SrNi2Si2 in I4/mmm by r²SCAN+rVV10 → electronic density of states near the Fermi level (within about 0.4 eV) 0.568 states/eV per atom
NbWAl in Fmm2 by MACE-MPA-0 (machine-learned potential) → G_Hill 73.84 GPa, E_Hill 194.9 GPa, Hill-averaged Poisson ratio 0.320, polycrystalline P-wave velocity 5.209 km s⁻¹, polycrystalline shear wave velocity 2.682 km s⁻¹, θ_D^el 352.1 K
HfRuAl2 in F-43m by PBEsol on HSE06 bands+SOC → directionally averaged electron mobility at room temperature 355.3 cm² V⁻¹ s⁻¹, isotropically averaged hole mobility (T = 300 K) 186.2 cm² V⁻¹ s⁻¹
fcc Au, +1.5% uniaxial strain along [111] by DFT (r2SCAN) → lattice parameter along the a axis 4.126 Å, crystallographic density D_x 18.63 g/cm^3, nearest-neighbor distance averaged over all atoms 2.897 Å, shortest Au–neighbor distance in the first coordination shell 2.897 Å, maximum first-shell bond length around gold 2.938 Å [experiment: unstrained Au (cubic, Fm-3m): a = 4.07 Å; unstrained Au (native gold, Fm-3m): density = 19.3 g/cm³]
Ti2Pt2GeC in R3m by DFT (r2SCAN) → ΔH_f -0.2 eV per atom
Na2GeBr2Cl2 in Cmmm, +2% uniaxial strain along [010] by DFT (r2SCAN) → volume 27 Å³/atom
CaAl2S4 in R-3m by r²SCAN+rVV10 (remark: doubtful: it includes the strain energy of another functional's geometry) → ΔH_f -1.6 eV per atom
CuAgGa2Br8 in C2 by DFT (r2SCAN) → crystallographic density D_x 4.130 g/cm^3, nearest-neighbor distance averaged over all atoms 2.387 Å, lattice parameter along the a axis 8.431 Å, b 10.66 Å, c-axis lattice parameter 8.498 Å, β (conventional cell) 90.05 °